Calculated properties

1. aluminium nitride, Ca incorporated on the Al sublattice paired with Zr incorporated on the Al sublattice (Ca_Al–Zr_Al), charge +1, spin 1/2, about C1 symmetry, nucleus: Al with 4 N at 1.86 to 1.94 Å, 1.94 Å from the atom with the most spin: PBEsol on HSE06 geometries ²⁷Al nuclear quadrupole coupling constant (NQCC) 8.13 MHz, local spin population from Voronoi analysis 0.002 electrons
2. sapphire (aluminum(III) oxide), Mo incorporated on the Al sublattice (Mo_Al), charge +1, spin 1, about C1 symmetry, nucleus: Al with 6 O at 1.85 to 1.97 Å, 3.29 Å from the atom with the most spin: PBEsol on HSE06 geometries ²⁷Al nuclear quadrupole coupling constant (NQCC) 2.04 MHz, local spin population from Voronoi analysis 0.006 electrons